Computed values

Calculations on substitutional Zn on one Al site 2.9 Å below the Al-terminated NiAl(100) surface with r²SCAN+rVV10 on rescaled rev-vdW-DF2 geometries (remark: the same calculation in rev-vdW-DF2 missed its lab check on pure metals) yield a segregation energy E_seg with respect to the same type of site at a depth of 5.7 Å (negative if this site is favoured) of -0.09 eV.

Calculations on C on Sb's site at the intrinsic stacking fault on (111) in AlSb (F-43m) (in the q = -1 charge state) with PBEsol on rescaled r²SCAN geometries (VASP) (remark: not checked against measurements; uncertain by about 0.005 eV from the potential step across the fault) yield a dopant segregation energy at the site closest to the fault plane, taken from the side of the polar fault with the lower dopant energy, negative values meaning segregation is favored of 0.034 eV and a minimum segregation energy over sites near the planar fault, for the side of the polar fault on which the defect has the lower energy, negative if bound to the fault of 0.012 eV.